Simulation summary

At the r2SCAN+rVV10 level, monoclinic Ti3Ta2WO14 (space group P2_1/m) (temperature: 573, phases: crystal) shows a crystal volume V at T = 573 K from ab initio MD of 12.46 Å³ per atom.

At the optB88-vdW level, tetragonal Ta8Nb8InSe6S (space group P4mm) shows a volume per atom of 19 Å³ per atom.